Relaxed structures from a DFT study of interstitial O at the B core of the 90° Shockley partial in BAs (F-43m)

They can include metastable forms and reference structures, such as a clean host or a free molecule. Learned potentials proposed many of the starting structures, and made any amorphous part.

The defect in the dipole's cell (As288B288O, charge +2), relaxed in r2SCAN:
577
Lattice="16.5858 -16.6472 0.0114 18.557 16.6472 -0.0169 0 0 13.5337" pbc="T T T"
As 17.324 -14.202 0.03
B 19.235 -13.488 0.035
As 13.285 -11.443 0.019
As 19.148 -11.418 0.023
B 15.237 -10.738 0.021
B 21.065 -10.699 0.019
As 9.282 -8.682 0.018
As 15.204 -8.657 0.014
As 21.038 -8.645 0.013
B 17.161 -7.966 0.015
As 17.182 -5.89 0.011
As 22.987 -5.912 0.005
B 24.933 -5.259 0.021
B 7.267 -5.183 0.009
B 13.269 -5.183 0.003
B 19.145 -5.201 0.009
As 24.967 -3.208 0.031
As 30.643 -3.226 -0.002
As 7.176 -3.086 0.005
As 19.228 -3.128 0.006
B 3.216 -2.427 0.03
B 15.366 -2.417 0.003
B 21.2 -2.447 0
As 15.59 -0.344 0.01
B 0.985 0.358 0.04
B 17.57 0.354 -0.001
As 17.797 2.426 0.004
As 29.997 2.375 0.019
As 6.469 2.517 0.016
B 25.824 3.014 0.036
B 19.786 3.12 0.004
B 31.937 3.128 0.014
B 14.014 3.185 0.001
As 25.848 5.132 0.017
As 14.08 5.234 0.003
As 19.891 5.195 0.005
B 27.84 5.843 0.006
B 16.024 5.905 0.003
B 21.874 5.876 0.009
As 10.25 7.979 -0.004
As 16.053 7.965 0.005
As 21.906 7.963 0.007
B 12.19 8.636 0.015
B 17.995 8.66 0.003
B 23.878 8.654 0.012
As 12.183 10.676 0.033
As 17.976 10.731 0.003
As 23.859 10.752 0.005
B 14.105 11.372 -0.003
B 19.915 11.433 0.004
As 19.837 13.509 0.006
B 15.942 14.178 -0.004
B 26.908 -2.583 0.11
As 2.989 -0.337 0.081
B 6.773 0.452 0.115
B 11.811 0.529 0.084
O 10.327 0.382 0.318
As 27.215 -0.588 0.414
As 29.491 -0.557 1.546
B 9.631 0.703 1.487
B 10.277 -5.131 1.65
As 10.303 -3.008 1.601
As 9.22 2.666 1.64
As 14.406 -14.214 1.715
B 16.332 -13.499 1.72
As 16.235 -11.427 1.712
As 22.033 -11.386 1.704
B 12.256 -10.785 1.709
B 18.169 -10.728 1.713
As 12.237 -8.674 1.701
As 18.136 -8.657 1.706
As 23.928 -8.64 1.684
B 8.291 -7.97 1.71
B 14.212 -7.972 1.706
B 20.077 -7.96 1.705
B 25.874 -8.003 1.698
As 25.874 -5.974 1.707
As 14.233 -5.879 1.703
As 20.096 -5.896 1.701
As 8.29 -5.845 1.701
B 16.216 -5.196 1.703
B 22.045 -5.217 1.698
As 22.114 -3.151 1.697
As 4.244 -3.101 1.724
As 16.301 -3.117 1.702
B 29.703 -2.583 1.698
B 24.066 -2.491 1.714
B 6.206 -2.361 1.738
B 12.386 -2.369 1.667
B 18.29 -2.426 1.697
As 18.489 -0.353 1.686
As 24.24 -0.408 1.682
As 12.722 -0.307 1.73
B 20.489 0.343 1.664
B 33.23 0.348 1.688
B 14.694 0.371 1.705
As 14.899 2.444 1.697
As 20.746 2.412 1.688
As 3.631 2.461 1.72
B 28.871 2.981 1.706
B 16.865 3.128 1.696
B 22.782 3.076 1.691
B 5.505 3.204 1.712
B 11.169 3.268 1.68
As 28.828 5.118 1.697
As 16.965 5.199 1.696
As 22.859 5.167 1.697
As 11.195 5.297 1.689
B 24.86 5.832 1.718
B 13.138 5.925 1.696
B 18.928 5.892 1.696
B 7.354 5.976 1.658
As 13.154 7.968 1.705
As 18.966 7.968 1.696
As 24.877 7.952 1.704
B 15.088 8.652 1.697
B 20.926 8.663 1.697
As 15.072 10.709 1.698
As 20.91 10.747 1.697
B 16.993 11.417 1.694
B 22.867 11.458 1.699
As 16.919 13.485 1.689
B 18.83 14.2 1.695
As 18.616 16.291 1.704
B 27.805 -5.321 1.756
As 27.801 -3.293 1.8
B 3.969 0.386 1.777
As 26.739 2.313 1.777
As 6.056 -0.258 1.894
B 26.195 0.284 1.94
As 9.778 -0.285 3.233
B 9.379 -2.343 3.314
As 32.278 -0.384 3.347
B 23.306 0.305 3.343
B 30.236 0.31 3.319
B 8.3 3.349 3.337
As 17.328 -14.202 3.411
B 19.235 -13.486 3.42
As 13.281 -11.45 3.399
As 19.146 -11.421 3.406
B 15.235 -10.744 3.401
B 21.064 -10.714 3.403
As 9.279 -8.686 3.4
As 15.204 -8.663 3.396
As 21.035 -8.659 3.395
B 11.249 -7.958 3.386
B 17.161 -7.969 3.396
B 22.966 -7.976 3.384
As 17.183 -5.894 3.392
As 22.972 -5.938 3.389
As 11.258 -5.838 3.371
B 24.915 -5.317 3.393
B 13.253 -5.166 3.393
B 19.144 -5.202 3.391
B 7.305 -5.122 3.403
As 24.931 -3.298 3.398
As 30.642 -3.21 3.409
As 13.311 -3.073 3.4
As 19.227 -3.131 3.386
As 7.283 -2.988 3.406
B 3.198 -2.43 3.407
B 15.342 -2.408 3.393
B 21.189 -2.445 3.385
As 21.354 -0.37 3.368
As 2.974 -0.338 3.425
As 15.553 -0.336 3.423
B 0.995 0.359 3.395
B 11.78 0.409 3.403
B 17.566 0.355 3.397
As 17.799 2.426 3.387
As 23.716 2.364 3.413
As 29.965 2.383 3.379
As 12.021 2.485 3.377
As 6.445 2.575 3.43
B 13.975 3.143 3.386
B 19.792 3.117 3.382
B 31.925 3.117 3.381
As 25.843 5.126 3.435
As 14.062 5.209 3.388
As 19.894 5.195 3.385
As 8.309 5.351 3.353
B 27.839 5.835 3.397
B 16.012 5.891 3.386
B 21.879 5.878 3.387
B 10.246 5.97 3.381
As 10.253 7.997 3.389
As 16.047 7.955 3.387
As 21.913 7.97 3.387
B 12.195 8.639 3.402
B 17.989 8.654 3.387
B 23.889 8.669 3.392
As 12.19 10.671 3.422
As 17.972 10.726 3.386
As 23.883 10.78 3.388
B 14.103 11.383 3.397
B 19.909 11.428 3.386
As 19.828 13.502 3.384
B 15.939 14.18 3.379
B 26.827 -2.595 3.508
B 25.814 3.007 3.478
B 6.921 0.585 3.747
As 26.516 -0.592 3.813
B 8.539 0.585 4.528
As 24.228 -0.565 4.927
B 33.221 0.346 5.05
As 9.178 2.547 4.97
As 14.391 -14.218 5.093
B 16.323 -13.506 5.101
As 16.229 -11.433 5.096
As 22.027 -11.376 5.107
B 12.28 -10.752 5.09
B 18.165 -10.733 5.097
As 12.253 -8.658 5.079
As 18.131 -8.663 5.09
As 23.929 -8.633 5.081
B 8.287 -7.974 5.093
B 14.221 -7.963 5.085
B 20.071 -7.969 5.087
B 25.872 -7.985 5.091
As 25.875 -5.954 5.098
As 8.287 -5.853 5.091
As 14.24 -5.877 5.079
As 20.087 -5.909 5.083
B 27.81 -5.305 5.125
B 16.22 -5.195 5.081
B 22.031 -5.24 5.08
B 10.273 -5.141 5.072
As 22.084 -3.191 5.077
As 4.217 -3.124 5.092
As 16.308 -3.118 5.078
As 10.292 -3.027 5.057
B 24.024 -2.578 5.074
B 29.663 -2.507 5.089
B 6.15 -2.369 5.095
B 12.337 -2.353 5.109
B 18.295 -2.425 5.077
As 18.496 -0.351 5.082
As 29.482 -0.413 5.058
B 20.476 0.348 5.066
B 3.834 0.377 5.136
B 14.582 0.375 5.125
As 14.886 2.441 5.085
As 20.732 2.418 5.079
As 3.622 2.465 5.105
B 16.86 3.123 5.076
B 22.75 3.098 5.082
B 28.954 3.085 5.098
B 5.5 3.226 5.118
B 11.121 3.186 5.066
As 11.174 5.243 5.067
As 16.963 5.197 5.078
As 22.848 5.18 5.084
As 28.878 5.172 5.085
B 13.12 5.903 5.081
B 18.928 5.887 5.077
B 24.845 5.855 5.102
B 7.354 5.983 5.061
As 13.147 7.952 5.089
As 18.964 7.963 5.078
As 24.87 7.961 5.088
B 15.085 8.638 5.079
B 20.922 8.655 5.079
As 15.074 10.693 5.079
As 20.903 10.737 5.077
B 16.993 11.416 5.077
B 22.854 11.441 5.079
As 16.924 13.489 5.073
B 18.837 14.201 5.076
As 18.63 16.292 5.066
As 27.8 -3.274 5.161
As 5.782 -0.285 5.198
As 12.499 -0.263 5.218
As 26.987 2.347 5.166
B 27.531 0.306 5.329
As 8.644 -0.263 6.466
B 9.127 -2.331 6.672
As 21.434 -0.378 6.724
B 23.486 0.306 6.698
B 30.416 0.305 6.719
As 23.755 2.373 6.744
B 8.333 3.271 6.693
As 8.316 5.297 6.735
As 17.32 -14.204 6.798
B 19.229 -13.491 6.802
As 13.286 -11.443 6.785
As 19.146 -11.419 6.791
B 15.237 -10.739 6.787
B 21.06 -10.695 6.789
As 9.282 -8.683 6.785
As 15.204 -8.658 6.78
As 21.037 -8.642 6.782
B 11.256 -7.971 6.769
B 17.161 -7.966 6.78
B 22.972 -7.954 6.773
As 11.275 -5.866 6.751
As 17.182 -5.891 6.776
As 22.986 -5.909 6.777
B 24.934 -5.259 6.789
B 7.254 -5.175 6.78
B 13.266 -5.18 6.769
B 19.145 -5.201 6.774
As 24.967 -3.208 6.798
As 30.644 -3.225 6.764
As 7.184 -3.084 6.776
As 13.348 -3.093 6.764
As 19.229 -3.128 6.77
B 3.209 -2.428 6.798
B 15.361 -2.416 6.766
B 21.2 -2.448 6.765
As 32.359 -0.376 6.753
As 2.976 -0.339 6.842
As 15.58 -0.342 6.773
B 0.979 0.356 6.807
B 17.564 0.353 6.76
As 17.796 2.425 6.769
As 29.997 2.375 6.786
As 6.479 2.497 6.792
As 12.066 2.558 6.787
B 25.824 3.014 6.803
B 19.785 3.119 6.769
B 31.937 3.127 6.781
B 14.002 3.18 6.77
As 25.848 5.132 6.784
As 14.078 5.23 6.774
As 19.889 5.194 6.771
B 27.839 5.842 6.773
B 16.021 5.904 6.77
B 21.872 5.875 6.775
B 10.245 5.952 6.757
As 10.251 7.982 6.763
As 16.053 7.964 6.773
As 21.904 7.96 6.774
B 12.191 8.639 6.783
B 17.994 8.66 6.77
B 23.874 8.652 6.779
As 12.184 10.678 6.8
As 17.975 10.73 6.77
As 23.856 10.748 6.773
B 14.106 11.373 6.764
B 19.913 11.432 6.771
As 19.834 13.507 6.772
B 15.943 14.179 6.763
B 26.909 -2.583 6.877
B 6.717 0.401 6.874
B 11.601 0.575 7.039
As 27.216 -0.588 7.181
B 9.957 0.572 7.758
As 10.31 -3.019 8.348
As 29.492 -0.557 8.313
As 9.329 2.546 8.309
B 10.282 -5.135 8.413
B 12.393 -2.357 8.435
As 18.494 -0.353 8.445
As 24.239 -0.408 8.448
B 20.492 0.343 8.427
B 11.179 3.312 8.447
B 7.357 5.971 8.425
As 14.405 -14.214 8.483
B 16.33 -13.5 8.487
As 16.234 -11.428 8.48
As 22.032 -11.388 8.469
B 12.256 -10.786 8.476
B 18.168 -10.728 8.48
As 12.239 -8.677 8.466
As 18.135 -8.657 8.473
As 23.93 -8.644 8.455
B 8.29 -7.969 8.477
B 14.213 -7.974 8.471
B 20.076 -7.958 8.472
B 25.873 -8.001 8.466
As 25.874 -5.973 8.474
As 14.236 -5.882 8.465
As 20.095 -5.895 8.468
As 8.291 -5.844 8.464
B 27.805 -5.32 8.523
B 16.217 -5.197 8.467
B 22.044 -5.214 8.467
As 4.237 -3.107 8.49
As 16.305 -3.118 8.463
As 22.113 -3.149 8.465
B 29.704 -2.583 8.465
B 24.066 -2.491 8.481
B 6.19 -2.367 8.501
B 18.292 -2.426 8.46
As 12.742 -0.286 8.496
B 33.232 0.348 8.459
B 3.946 0.38 8.546
B 14.706 0.368 8.473
As 26.739 2.313 8.544
As 14.906 2.443 8.46
As 20.747 2.412 8.453
As 3.63 2.459 8.484
B 28.871 2.981 8.473
B 16.868 3.128 8.462
B 22.782 3.076 8.457
B 5.503 3.205 8.464
As 28.828 5.117 8.464
As 16.967 5.199 8.462
As 22.859 5.167 8.463
As 11.205 5.315 8.46
B 24.86 5.832 8.484
B 13.143 5.938 8.463
B 18.929 5.892 8.462
As 13.16 7.974 8.472
As 18.965 7.967 8.463
As 24.877 7.952 8.47
B 15.091 8.657 8.464
B 20.924 8.662 8.464
As 15.074 10.712 8.465
As 20.908 10.744 8.464
B 16.994 11.419 8.461
B 22.861 11.454 8.466
As 16.919 13.486 8.457
B 18.829 14.2 8.463
As 18.618 16.291 8.475
As 27.801 -3.293 8.568
As 5.996 -0.27 8.639
B 26.195 0.284 8.707
As 9.876 -0.25 9.756
B 9.414 -2.308 10.046
B 8.343 3.273 10.033
B 22.966 -7.978 10.15
As 11.265 -5.845 10.129
As 13.33 -3.082 10.149
As 21.354 -0.368 10.135
As 32.278 -0.384 10.116
B 23.305 0.306 10.11
B 30.236 0.31 10.086
As 29.965 2.383 10.147
As 12.036 2.487 10.125
B 13.984 3.147 10.149
B 19.795 3.118 10.149
B 31.924 3.117 10.149
As 8.329 5.302 10.093
B 10.248 5.972 10.143
B 15.939 14.18 10.147
As 17.327 -14.202 10.18
B 19.235 -13.487 10.181
As 13.281 -11.45 10.167
As 19.146 -11.421 10.172
B 15.234 -10.744 10.168
B 21.064 -10.714 10.165
As 9.281 -8.687 10.165
As 15.203 -8.663 10.163
As 21.035 -8.659 10.162
B 11.252 -7.961 10.152
B 17.16 -7.969 10.163
As 17.183 -5.893 10.158
As 22.972 -5.938 10.156
B 24.914 -5.317 10.16
B 13.261 -5.172 10.155
B 19.143 -5.201 10.158
B 7.31 -5.116 10.165
As 24.93 -3.298 10.165
As 30.642 -3.21 10.177
As 19.227 -3.13 10.153
As 7.299 -2.978 10.156
B 3.195 -2.433 10.174
B 15.357 -2.411 10.158
B 21.189 -2.443 10.152
As 2.975 -0.34 10.2
As 15.592 -0.338 10.174
B 0.995 0.361 10.174
B 11.813 0.406 10.166
B 17.587 0.354 10.159
As 17.806 2.427 10.151
As 23.716 2.364 10.18
As 6.457 2.57 10.164
B 25.814 3.007 10.245
As 25.843 5.126 10.202
As 14.067 5.212 10.151
As 19.896 5.196 10.151
B 27.839 5.835 10.164
B 16.016 5.893 10.153
B 21.881 5.879 10.153
As 10.25 7.997 10.156
As 16.049 7.956 10.154
As 21.914 7.971 10.153
B 12.194 8.638 10.168
B 17.991 8.655 10.154
B 23.891 8.671 10.158
As 12.189 10.67 10.189
As 17.972 10.727 10.153
As 23.886 10.783 10.152
B 14.103 11.383 10.164
B 19.909 11.428 10.154
As 19.826 13.502 10.152
B 26.827 -2.595 10.275
B 6.898 0.569 10.421
As 26.515 -0.592 10.58
B 8.551 0.555 11.055
As 24.227 -0.565 11.694
As 9.189 2.519 11.717
As 12.253 -8.657 11.847
As 23.933 -8.646 11.838
As 8.295 -5.851 11.849
As 14.243 -5.879 11.845
B 16.222 -5.195 11.849
B 22.031 -5.239 11.846
B 10.284 -5.143 11.827
As 22.083 -3.19 11.844
As 16.313 -3.12 11.845
As 10.321 -3.028 11.784
B 24.024 -2.578 11.841
B 6.156 -2.376 11.848
B 18.298 -2.425 11.846
As 29.48 -0.413 11.825
B 20.479 0.349 11.836
B 33.219 0.346 11.82
As 14.899 2.444 11.844
As 20.734 2.419 11.847
B 16.869 3.126 11.843
B 22.751 3.098 11.85
B 11.129 3.178 11.81
As 11.172 5.242 11.826
As 16.967 5.199 11.844
B 13.121 5.9 11.844
B 18.931 5.889 11.844
B 7.364 5.959 11.803
As 18.966 7.965 11.845
B 15.085 8.637 11.846
B 20.925 8.656 11.846
As 15.074 10.692 11.846
As 20.905 10.738 11.844
B 16.993 11.416 11.844
B 22.858 11.442 11.844
As 16.923 13.488 11.841
B 18.837 14.201 11.845
As 18.628 16.292 11.837
As 14.391 -14.218 11.862
B 16.323 -13.505 11.868
As 16.229 -11.432 11.863
As 22.03 -11.378 11.864
B 12.28 -10.752 11.858
B 18.165 -10.733 11.863
As 18.131 -8.663 11.857
B 8.29 -7.973 11.858
B 14.222 -7.964 11.852
B 20.071 -7.969 11.853
B 25.872 -7.987 11.857
As 25.873 -5.956 11.866
As 20.087 -5.909 11.851
B 27.809 -5.307 11.892
As 27.799 -3.275 11.928
As 4.217 -3.123 11.855
B 29.662 -2.507 11.856
B 12.373 -2.373 11.861
As 18.502 -0.351 11.851
As 5.816 -0.284 11.938
As 12.617 -0.294 11.893
B 3.844 0.389 11.917
B 14.646 0.371 11.872
As 26.987 2.347 11.933
As 3.625 2.469 11.867
B 28.953 3.085 11.865
B 5.51 3.223 11.859
As 22.849 5.181 11.851
As 28.878 5.172 11.852
B 24.846 5.856 11.868
As 13.146 7.951 11.854
As 24.873 7.963 11.854
B 27.53 0.306 12.096
As 8.586 -0.4 12.932
B 9.167 -2.371 13.417
B 8.329 3.264 13.44
B 11.256 -7.968 13.537
B 22.975 -7.96 13.532
As 11.275 -5.86 13.518
As 13.356 -3.1 13.531
As 21.434 -0.378 13.493
As 32.355 -0.377 13.52
B 23.485 0.306 13.467
B 30.413 0.305 13.486
As 23.755 2.373 13.511
As 12.078 2.565 13.522
As 8.315 5.3 13.492
B 10.247 5.945 13.518
